First-principles data

formula, case, theory, remark, mean internuclear distance r of the bonds taking part in the stretch [Å]
"SiO2(101) (α-cristobalite, 4.9 single silanols/nm²)", "band of the symmetric C-H stretch of CH3 bonded to C (one mode per cell) at the reacting site after the step O-MoCl4* + AlEt3 → O-MoEtCl3* + AlEt2Cl (earlier: MoCl5 binds at O-H and loses Cl as HCl), slab model with a cell area of 1.6 nm²", rev-vdW-DF2, the product may have lower forms, 1.103